Computed values

Task: estimate the RPBE//rev-vdW-DF2 result for the reaction N2O* → N2* + O* on Mo(110) precovered with 2.7 CH2CHCH2 per nm² (1.12 nm² cell) (remark: an adsorbed state may be short-lived; it may split as it lands).
Answer: transition-state energy relative to the adsorbed reactant 0.00 eV

Task: estimate the rev-vdW-DF2 result for the dissociation of adsorbed Al(CH3)2Cl into adsorbed Al(CH3)Cl and CH3 on mixed Al/Sc-terminated Al3Sc(111) precovered with 16.4 aluminum atoms per nm² (in-plane cell area 1.16 nm²) (remark: this method missed its lab check on clean surfaces' barriers; the surface itself rearranges; an adsorbed state may be short-lived; the saddle has no imaginary mode on a rigid slab).
Answer: transition-state energy relative to the adsorbed reactant 0.19 eV

Q: What does RPBE//rev-vdW-DF2 give for the reaction AlCl3* → AlCl2* + Cl* on Al-terminated RuAl(100) precovered with 1.9 PF3 per nm² (in-plane cell area 1.07 nm²)?
A: The transition-state energy relative to the adsorbed reactant is 0.44 eV and the transition-state energy referenced to the vapour-phase reactant is -0.96 eV.

Task: estimate the r²SCAN+rVV10//rev-vdW-DF2 result for the reaction Al(C2H5)(Cp)* → Al(C2H5)* + (Cp)* on Al-terminated NiAl(100) (remark: the same calculation in rev-vdW-DF2 missed its lab check; an adsorbate's ring lies on the surface, and has nearly left its metal).
Answer: transition-state energy relative to the adsorbed reactant 0.37 eV

Task: estimate the RPBE//rev-vdW-DF2 result for the dissociation of adsorbed SiH3N(CH3)2 into adsorbed N(CH3)2 and SiH3 on Si-terminated TaSi2(10-12) with 17.7 preadsorbed Ta atoms per nm² (in-plane cell area 1.53 nm²) (remark: an adsorbed state may be short-lived; it may split as it lands; the layer has a lower arrangement that the search missed; further bonds break past the saddle).
Answer: transition-state energy relative to the adsorbed reactant 0.25 eV

Q: What does r²SCAN+rVV10//rev-vdW-DF2 give for the reaction Al(CH3CH(CH2)CH3)Cl* → Al(CH3CH(CH2)CH3)* + Cl* on Al-terminated D023-ZrAl3(110) (remark: the same calculation in rev-vdW-DF2 missed its lab check)?
A: The transition-state energy relative to the adsorbed reactant is 0.15 eV.

Q: What does r²SCAN+rVV10//rev-vdW-DF2 give for the reaction Ni(iPr-dad)* → Ni* + iPr-dad* on Ni/Si-terminated NiSi(010) (axes b < a < c) (iPr-dad: 1,4-diisopropyl-1,4-diazabutadiene) (remark: the same calculation in rev-vdW-DF2 missed its lab check; the surface itself rearranges)?
A: The transition-state energy relative to the adsorbed reactant is 0.56 eV.

Task: estimate the RPBE//rev-vdW-DF2 result for the surface reaction CoH(PF3)4(ads) → CoH(PF3)3(ads) + PF3(ads) on Co/Si-terminated CoSi(100) with preadsorbed Si at a coverage of 14.1 nm⁻² (in-plane cell area 1.56 nm²) (remark: the reactant is unbound in this method, so this means little).
Answer: transition-state energy relative to the adsorbed reactant 1.87 eV

Q: What does optB88-vdW//rev-vdW-DF2 give for the elementary step CH2CH* + * → CH2* + CH* on Al-terminated Ni2Al3(10-11) (remark: the same calculation in rev-vdW-DF2 missed its lab check)?
A: The transition-state energy relative to the adsorbed reactant is 1.09 eV.

Q: What does RPBE//rev-vdW-DF2 give for the reaction Rh(hfac)* → Rh* + hfac* on Rh(100) (hfac: hexafluoroacetylacetonate) (remark: a bond is so stretched that an adsorbate may be little more than its pieces)?
A: The transition-state energy relative to the adsorbed reactant is 0.39 eV.

Q: What does RPBE//rev-vdW-DF2 give for the reaction H2* → 2 H* on Al/Co-terminated CoAl(110) precovered with 7.7 Cl per nm² (0.91 nm² cell) (remark: it may split as it lands; the program warned about an electronic state)?
A: The transition-state energy relative to the adsorbed reactant is 1.41 eV.

Task: estimate the RPBE//rev-vdW-DF2 result for the reaction AlCl3* → AlCl2* + Cl* on Al/Rh-terminated RhAl(110) precovered with 11.9 F per nm² (1.01 nm² cell) (remark: the surface itself rearranges; the layer rearranges into a lower form than its reference; an adsorbed state may be short-lived; it may split as it lands; counts from the reactant's rearranged layer; may include a further rebuilding of the surface; the reactant is unbound in this method, so this means little).
Answer: transition-state energy relative to the adsorbed reactant 0.07 eV

Task: estimate the rev-vdW-DF2 result for Si2H6* → SiH3SiH2* + H* on the Si-terminated tetragonal WSi2(112) surface with 4.8 CH3/nm² preadsorbed (in-plane cell area 1.24 nm²) (remark: this method missed its lab check on clean surfaces' barriers).
Answer: transition-state energy relative to the adsorbed reactant 0.73 eV, transition-state energy referenced to the vapour-phase reactant 0.49 eV and ΔE_TS relative to the clean surface (gas-phase reference for both) 0.60 eV

Q: What does optB88-vdW//rev-vdW-DF2 give for CH2N(ads) → HCN(ads) + H(ads) on Mo3Si(110) (Si termination, Si precoverage 17.7 nm⁻²) (in-plane cell area 1.35 nm²) (remark: the same calculation in rev-vdW-DF2 missed its lab check on clean surfaces' barriers; the surface itself rearranges; the layer rearranges into a higher form than its reference, and a lower one may exist; the search may have missed a lower arrangement of the layer)?
A: The transition-state energy relative to the adsorbed reactant is 1.50 eV.

Q: What does RPBE//rev-vdW-DF2 give for the reaction Ti(N(CH3)2)2Cl2* → Ti(N(CH3)2)Cl2* + N(CH3)2* on Si-terminated C54-TiSi2(111) precovered with 8.8 Cl per nm² (1.36 nm² cell) (remark: the surface itself rearranges; the layer rearranges into a lower form than its reference; counts from the reactant's rearranged layer; the top may be too high, as its layer is in a higher form than the reactant's; the search may have missed a lower arrangement of the layer; may include a further rebuilding of the surface; DFT didn't follow the whole path; the reactant is unbound in this method, so this means little)?
A: The transition-state energy relative to the adsorbed reactant is 6.48 eV.

Task: estimate the RPBE//rev-vdW-DF2 result for the bond scission of adsorbed CH2CHCHC that gives CHCHCHC* and H* on cobalt (0001).
Answer: transition-state energy relative to the adsorbed reactant 0.59 eV

Task: estimate the optB88-vdW//rev-vdW-DF2 result for RuOF4* → RuOF3* + F* on Ru(0001) precovered with 7.9 CO/nm² (in-plane cell area 1.02 nm²) (remark: the same calculation in rev-vdW-DF2 missed its lab check on clean surfaces' barriers).
Answer: transition-state energy relative to the adsorbed reactant 0.35 eV, transition-state energy referenced to the vapour-phase reactant -3.52 eV and ΔE_TS relative to the clean surface (gas-phase reference for both) 0.93 eV

Task: estimate the r²SCAN+rVV10//rev-vdW-DF2 result for the bond scission of adsorbed CHCHCHCHCHCH that gives CHCHCHCHCHC* and H* on platinum (111) (remark: the same calculation in rev-vdW-DF2 missed its lab check).
Answer: transition-state energy relative to the adsorbed reactant 0.65 eV

Task: estimate the RPBE//rev-vdW-DF2 result for the reaction Al(acac)(CH3)2* → Al(acac)(CH3)* + CH3* on Al/Cu-terminated θ-CuAl2(101) (acac: acetylacetonate) (remark: the reactant is unbound in this method, so this means little).
Answer: transition-state energy relative to the adsorbed reactant 0.68 eV

Q: What does rev-vdW-DF2 give for AlH(CH3)2* → Al(CH3)2* + H* on Br-precovered, Al-terminated Al3Ti(110) (8.6 Br/nm²) (in-plane cell area 1.4 nm²) (remark: this method missed its lab check on clean surfaces' barriers; the surface itself rearranges; the layer rearranges into a lower form than its reference; an adsorbed state may be short-lived; the layer has a lower arrangement that the search missed; counts from the reactant's rearranged layer; may include a further rebuilding of the surface; a lower path, on which other bonds change too, may exist)?
A: The transition-state energy relative to the adsorbed reactant is 0.40 eV.

Q: What does r²SCAN+rVV10//rev-vdW-DF2 give for Ta(NH)F5* dissociation to Ta(NH)F4* + F* over ε-TaN(10-11) with N termination (remark: the same calculation in rev-vdW-DF2 missed its lab check)?
A: The transition-state energy relative to the adsorbed reactant is 0.13 eV.

Q: What does RPBE//rev-vdW-DF2 give for the step in which adsorbed cyclo[C(CH3)(SiI3)CHCHCHCH] gives up I to the Si-terminated ZrSi2(021) surface (axes c < a < b), leaving cyclo[C(CH3)(SiI2)CHCHCHCH]* (remark: the reactant is unbound in this method, so this means little)?
A: The transition-state energy relative to the adsorbed reactant is 0.40 eV.

Task: estimate the RPBE//rev-vdW-DF2 result for the surface reaction SiBr(CH3)2_ads → SiBrCH3_ads + CH3_ads over W(110).
Answer: transition-state energy relative to the adsorbed reactant 0.48 eV

Q: What does r²SCAN+rVV10//rev-vdW-DF2 give for the reaction SiH2Cl2* → SiH2Cl* + Cl* on Si-terminated NbSi2(10-12) precovered with 7.8 CH3 per nm² (in-plane cell area 1.53 nm²) (remark: the same calculation in rev-vdW-DF2 missed its lab check on clean surfaces' barriers; the surface itself rearranges; it may split as it lands; the layer rearranges into a higher form than its reference, and a lower one may exist; may include a further rebuilding of the surface)?
A: The transition-state energy relative to the adsorbed reactant is 0.97 eV.

Q: What does r²SCAN+rVV10//rev-vdW-DF2 give for the reaction Al(N(CH3)2)3I* → Al(N(CH3)2)3* + I* on Al/Cu-terminated η2-CuAl(001) (axes b < c < a) (remark: the same calculation in rev-vdW-DF2 missed its lab check)?
A: The transition-state energy relative to the adsorbed reactant is 1.05 eV.

Task: estimate the r²SCAN+rVV10//rev-vdW-DF2 result for CH4(ads) → CH3(ads) + H(ads) on tetragonal MoSi2(110) (Mo/Si termination) (remark: the same calculation in rev-vdW-DF2 missed its lab check).
Answer: transition-state energy relative to the adsorbed reactant 1.01 eV and transition-state energy referenced to the vapour-phase reactant 0.73 eV

Task: estimate the rev-vdW-DF2 result for the reaction CH2NH2* → CH2* + NH2* on Si-terminated Mo5Si3(110) (remark: this method missed its lab check).
Answer: transition-state energy relative to the adsorbed reactant 1.16 eV

Q: What does RPBE//rev-vdW-DF2 give for the reaction Ir(EtCp)(cod)* → Ir(cod)* + (EtCp)* on Ir(211) precovered with 7.7 NH per nm² (1.82 nm² cell, cod: 1,5-cyclooctadiene) (remark: an adsorbed state may be short-lived; the saddle has no imaginary mode on a rigid slab; DFT didn't follow the whole path; the reactant is unbound in this method, so this means little)?
A: The transition-state energy relative to the adsorbed reactant is 1.87 eV.

Q: What does r²SCAN+rVV10//rev-vdW-DF2 give for dissociation of cyclic CH(SiI)CHCHCHCH* into (Cp)* + SiI* on Co/Si-terminated CoSi2(110) (remark: the same calculation in rev-vdW-DF2 missed its lab check)?
A: The transition-state energy relative to the adsorbed reactant is 0.80 eV.

Q: What does optB88-vdW//rev-vdW-DF2 give for the surface reaction Ni(CH2CHCH2)2* → Ni(CH2CHCH2)(CH2CHCH)* + H* on nickel-terminated δ-Ni2Si(100) (axes b < a < c) precovered with 4.8 iodine atoms/nm² (in-plane cell area 1.05 nm²) (remark: the same calculation in rev-vdW-DF2 missed its lab check on clean surfaces' barriers; close to its periodic image, so may depend on the cell's size)?
A: The transition-state energy relative to the adsorbed reactant is 1.09 eV.

Task: estimate the RPBE//rev-vdW-DF2 result for the reaction Hf(cyclo[CCHCHCHCH])(N(CH3)2)3* → Hf(N(CH3)2)3* + cyclo[CCHCHCHCH]* on Si-terminated HfSi(210) (axes b < c < a) (remark: an adsorbate's ring lies on the surface, and has nearly left its metal).
Answer: transition-state energy relative to the adsorbed reactant 1.03 eV

Q: What does rev-vdW-DF2 give for the reaction AlH(CH3)2* → AlH(CH3)* + CH3* on Al/Ir-terminated IrAl(110) precovered with 7.8 CH3 per nm² (1.02 nm² cell) (remark: this method missed its lab check on clean surfaces' barriers; an adsorbed state may be short-lived; the saddle has no imaginary mode on a rigid slab; the surface itself rearranges; the layer rearranges into a higher form than its reference, and a lower one may exist)?
A: The transition-state energy relative to the adsorbed reactant is 1.68 eV.